First-principles data

interstitial H in a-InGaZnO4 cooled at a rate of 3 K ps⁻¹, In–H–Ga bridge in charge state -1, In–H 1.78 Å, H–Ga 1.88 Å, min. H···O separation 2.27 Å; r²SCAN (remark: a learned potential made the glass; this method's wavenumbers just missed their lab check); highest harmonic wavenumber of H: 1750 cm-1; Bader charge of H: -0.47 e